Nb4Sr2Ba3O15 (space group P3m1); HSE (remark: doubtful: the cell and its end members may not have kept one structure); energy of mixing from Ba5Nb4O15 and Sr5Nb4O15 in the P-3m1 structure 8.984 meV/atom